First-principles data

monoclinic GaAlAs2 (Cm), uniaxially strained by +1.5% along [100] | PBEsol | a: 26.75 Å | b-axis lattice constant: 4.013 Å | lattice parameter c: 6.944 Å | mass density: 4.411 g cm⁻³ | ⟨d_NN⟩: 2.464 Å | shortest bond length from Ga to its first coordination sphere: 2.467 Å
cubic Cs2InYBr6 (Fm-3m) | HSE03 | theoretical direct band gap: 3.273 eV
orthorhombic RuC2 (Immm), constrained to the RuB2 lattice | PBE | theoretical band gap: 0.00 eV
trigonal Al2NP (P3m1), +0.5% (0001) biaxial strain | PBEsol (remark: without LO-TO splitting) | top zone-centre optical mode: 642 cm⁻¹
Cr3CoS4Br4, sheet | PBEsol | maximum atom-resolved spin moment: 2.652 Bohr magnetons
orthorhombic Ti3Mo3Al4 (Amm2) | PET-MAD-S 1.6 (machine-learned potential) | polycrystalline shear modulus in the Voigt-Reuss-Hill approximation: 105.1 GPa | modulus of elasticity (Hill average): 255.4 GPa
rhombohedral ScLaInAlO6 (R3) | LDA | theoretical band gap: 2.90 eV
tetragonal BaPd2PSb (P4mm) | PBEsol | wavenumber of the lowest-lying optical phonon at the Brillouin zone centre (negative if imaginary): 78.83 cm⁻¹
rhombohedral Ta6NbC7 (R-3m) | PBEsol | a: 3.143 Å | lattice parameter c: 53.88 Å | mass density: 13.65 g cm⁻³ | ⟨d_NN⟩: 2.220 Å | shortest bond length from Nb to its first coordination sphere: 2.230 Å | maximum first-shell bond length around niobium: 2.230 Å
orthorhombic BaZnOS (Cmcm), uniaxial ε_[100] = -3%, ε_⊥ = 0 | PBEsol | strain energy: 8.798 meV per atom | stress along the uniaxial loading direction (positive for tension): -4.716 GPa
rhombohedral PbSnP2 (R3m) | PBE+D3 | theoretical band gap: 0.49 eV
monoclinic SnSi2O6 (C2) | PBE (remark: doubtful) | directionally averaged hole effective mass (harmonic mean): 3.158 m₀